With r²SCAN with HSE06 band edges, we obtain for YB12 on GaN(10-10) (remark: this method failed its lab check) a φBn of 0.51 eV and a φBp of 2.64 eV.